tetragonal Rb2NaHgF6 (I4/mmm, no. 139) by r2SCAN → Hg-site μ_spin magnitude (incl. SOC) 0.35 μB, net spin magnetic moment including spin–orbit interaction 0.99 μB per formula unit
monoclinic HgTcF5 (C2/c, no. 15) by r2SCAN → Tc-site μ_spin magnitude (incl. SOC) 1.62 μB